DFT results

Pt3In [I4/mmm], (100) surface, 6.1 Å film
functional: PET-OMat-S (machine-learned potential)
surface energy σ: 1.33 J/m^2

Co4Pt [I4/m], (110) surface, 4.0 Å film
functional: MEAM (force field)
surface energy σ: 2.75 J/m^2

MgLu₂Ge₂(100) slab [P4/mbm], thickness t = 10.6 Å
functional: PET-OMAD-S (machine-learned potential)
surface energy σ: 1.33 J/m^2

Fr₃OI(101̄0) slab [P6₃/mmc], thickness t = 14.1 Å
functional: PET-MAD-S 1.6 (machine-learned potential)
surface energy σ: 0.08 J/m^2